Computed values

## Al-doped rutile TiO<sub>2</sub> with 2 Al replacing Ti and 1 O vacancy per 16 formula units, lowest-energy configuration found, (101) film epitaxially strained to SnO<sub>2</sub>, space group P1, ideal rutile axes, single domain at 0 K and constant strain
r2SCAN+rVV10 with PBEsol's Born charges and ε∞ results
remark: this method missed its lab check; the rutile cell can't hold a distortion that may lower it; for one orientation of the dopants; r2SCAN+rVV10 missed a lab check of how strain shifts anatase's soft mode; undoped rutile TiO2 comes out much too soft
out-of-plane polarization change ΔP<sub>⊥</sub> under a field of 1 MV/cm applied in the softer sense: 7.72 μC/cm2
stored energy density at an out-of-plane field of 1 MV/cm in the softer direction: 3.94 J/cm³

## Al-doped rutile TiO<sub>2</sub> with 2 Al replacing Ti and 1 O vacancy per 8 formula units, (110)-oriented film constrained to the RuO<sub>2</sub> lattice, most stable arrangement tested, Cm phase, ideal rutile frame with a ≤ b, single-domain state at fixed strain and 0 K
LDA results
remark: the same calculation in r2SCAN+rVV10 missed its lab check; the cell is polar, so this may be a frozen ferroelectric's response; r2SCAN+rVV10 missed a lab check of how strain shifts anatase's soft mode; undoped rutile TiO2 comes out much too soft
out-of-plane polarization change ΔP<sub>⊥</sub> under a field of 1 MV/cm applied in the softer sense: 3.01 μC/cm2
stored energy density at an out-of-plane field of 1 MV/cm in the softer direction: 1.53 J/cm³

## Al/F co-substituted rutile TiO<sub>2</sub> (1 Ti-site Al and 1 O-site F per 8 f.u.), (110) film commensurately strained to a MoO<sub>2</sub> substrate, minimum-energy configuration among those examined, P1, ideal rutile axes ordered a ≤ b, single domain, 0 K, all strains held constant
GGA-PBEsol results
remark: the same calculation in r2SCAN+rVV10 missed its lab check; the cell is polar, so this may be a frozen ferroelectric's response; r2SCAN+rVV10 missed a lab check of how strain shifts anatase's soft mode; undoped rutile TiO2 comes out much too soft
out-of-plane polarization change ΔP<sub>⊥</sub> under a field of 1 MV/cm applied in the softer sense: 5.24 μC/cm2
stored energy density at an out-of-plane field of 1 MV/cm in the softer direction: 2.70 J/cm³

## perovskite SrTiO3 with 1 Zr for Ti in 4 formula units, (111) film at -2% biaxial strain, space group P1, pseudocubic axes a ≤ b ≤ c, single domain at 0 K and fixed strain
r2SCAN+rVV10 with PBEsol's Born charges and ε∞ results
remark: this method missed its lab check; for one orientation of the dopants; seems to include a switch that may be irreversible; the cell is polar, so this may be a frozen ferroelectric's response; r2SCAN+rVV10 missed a lab check of how strain shifts anatase's soft mode; omits the quantum motion that keeps real SrTiO3 non-polar
out-of-plane polarization change ΔP<sub>⊥</sub> under a field of 1 MV/cm applied in the softer sense: 27.73 μC/cm2
stored energy density at an out-of-plane field of 1 MV/cm in the softer direction: 3.64 J/cm³

## rock-salt MgO with 1 Be for Mg in 16 formula units, (111) film at -2% biaxial strain, space group Cm, pseudocubic axes a ≤ b ≤ c, single domain at 0 K and fixed strain
r2SCAN+rVV10 with PBEsol's Born charges and ε∞ results
remark: not checked against measurements; r2SCAN+rVV10 missed a lab check of how strain shifts anatase's soft mode; r2SCAN+rVV10 misses the rise in permittivity seen in real (Be,Mg)O films
out-of-plane polarization change ΔP<sub>⊥</sub> under a field of 1 MV/cm applied in the softer sense: 0.79 μC/cm2
stored energy density at an out-of-plane field of 1 MV/cm in the softer direction: 0.40 J/cm³

## Al-doped rutile TiO<sub>2</sub> with 2 Al replacing Ti and 1 O vacancy per 16 formula units, lowest arrangement found, (110) film at -1% biaxial strain, space group Fmm2, the ideal rutile cell's axes a ≤ b, single domain at 0 K and fixed strain
LDA results
remark: the same calculation in r2SCAN+rVV10 missed its lab check; the rutile cell can't hold a distortion that may lower it; functionals disagree on how polar it is; for one orientation of the dopants; the cell is polar, so this may be a frozen ferroelectric's response; r2SCAN+rVV10 missed a lab check of how strain shifts anatase's soft mode; undoped rutile TiO2 comes out much too soft
out-of-plane polarization change ΔP<sub>⊥</sub> under a field of 1 MV/cm applied in the softer sense: 13.08 μC/cm2
stored energy density at an out-of-plane field of 1 MV/cm in the softer direction: 5.82 J/cm³

## Al/F co-substituted rutile TiO<sub>2</sub> (1 Ti-site Al and 1 O-site F per 8 f.u.), lowest-energy config. found, (001) film, 0% biaxial strain, SG Cm, ideal rutile axes a ≤ b, single-domain, 0 K, const. strain
r2SCAN+rVV10 with PBEsol's Born charges and ε∞ results
remark: this method missed its lab check; r2SCAN+rVV10 missed a lab check of how strain shifts anatase's soft mode; undoped rutile TiO2 comes out much too soft
out-of-plane polarization change ΔP<sub>⊥</sub> under a field of 1 MV/cm applied in the softer sense: 10.32 μC/cm2
stored energy density at an out-of-plane field of 1 MV/cm in the softer direction: 5.08 J/cm³

## Y-doped rutile TiO<sub>2</sub> with 2 Y replacing Ti and 1 O vacancy per 8 formula units, (110) film commensurately strained to a MoO<sub>2</sub> substrate, minimum-energy configuration among those examined, C2, ideal rutile axes ordered a ≤ b, single domain, 0 K, all strains held constant
LDA results
remark: the same calculation in r2SCAN+rVV10 missed its lab check; the rutile cell is partly reconstructed; functionals give different space groups; for one orientation of the dopants; r2SCAN+rVV10 missed a lab check of how strain shifts anatase's soft mode; undoped rutile TiO2 comes out much too soft
out-of-plane polarization change ΔP<sub>⊥</sub> under a field of 1 MV/cm applied in the softer sense: 0.81 μC/cm2
stored energy density at an out-of-plane field of 1 MV/cm in the softer direction: 0.41 J/cm³